Computed values

A neutral O vacancy (next to 1 Zr) in Pb2ZrTiO6 [Pmm2] (30-atom cell, from the pure elements) was studied in PBEsol, where its formation enthalpy equals 5.00 eV.

Within LDA, a (100) slab of Ni2AlBi [Pmn21, #31] (film 7.9 angstroms in thickness) is found to have a surface formation energy of 1.35 J/m2.

Fe2Pt3Ni3 [Pmm2, #25] was studied in EAM (force field), where its bulk modulus equals 189 GPa.

Within PBEsol, ordered Hf0.5Ti0.5Sn0.5Si0.5O4 [I-4m2, #119] (remark: doubtful: the cell and its end members may not have kept one structure) is found to have an alloy formation enthalpy from the I-4m2 parent compounds Hf2SnSiO8 and Ti2SnSiO8 of -16.50 meV/atom.

Within PBEsol, an atomically thin sheet of ordered W0.5Mo0.5S1.5Te0.5 (remark: doubtful) is found to have a VBM depth below vacuum of 5.95 eV.

Within PBEsol, the (010) surface of Ga3AlAs2P2 [Cm] (9.8 Å film) is found to have an E_vac − E_CBM of 4.46 eV.

Within revPBE+D3(BJ), a neutral Te vacancy (next to 3 P) in a sheet of AsPTe3 (30-atom cell, μ_i = μ_i(pure element)) (remark: doubtful: it includes the strain energy of another functional's geometry) is found to have a formation enthalpy of 1.83 eV.

A neutral S-on-W antisite (next to 6 S) in W2S3Se [P3m1] (24-atom cell) was studied in PBE+D3(BJ) (remark: doubtful: the moment doesn't fit the electron count, so bands are partly filled on this k-mesh), where its net magnetic moment of the simulation cell (spin only) equals 0.823 μB and its maximum local spin moment equals 0.114 μB.

Within PET-OMat-S (machine-learned potential), L12 AlCu3 [Pm-3m, #221] is found to have an average volume per atom of 12.4 Å³/atom.

A (100) slab of ordered Mg0.2Zn0.8O [C2/m, #12] (film 13.0 angstroms in thickness) was studied in LDA (remark: doubtful: it includes the strain energy of another functional's geometry), where its surface formation energy equals 2.69 J/m2.

Within HSE06+D3(BJ), a C substitutional on N (site 2 of 6) in InGa5N6 [P3m1, #156] (16.7% C-doped) (remark: doubtful) is found to have a net magnetic moment of the simulation cell (spin only) of 0.280 μB and a maximum local spin moment of 0.121 μB.

Within optB88-vdW, an atomically thin sheet of MoSSe [P-3m1, #164] (4-layer) is found to have a VBM depth below vacuum of 5.63 eV.

Within r²SCAN, a neutral N vacancy (site 5 of 7) in Hf7ZrCN7 [P1, #1] (32-atom host supercell) is found to have a D(E) averaged from about 0.4 eV below to about 0.4 eV above E_F of 0.260 states/eV per atom.

Within PBEsol, a (010) slab of ordered Ta0.5Nb0.5C [C2/m, #12] (film 4.7 angstroms in thickness) is found to have a D(E) averaged from about 0.2 eV below to about 0.2 eV above E_F of 0.617 states/eV per atom.

Within LDA, the (110) surface of SrMgScCd [P4mm] (10.4 Å film) is found to have a surface formation energy of 0.80 J/m2.

Within PBE, HfTa5N6 [C2/m] is found to have an average volume per atom of 11.0 Å³/atom.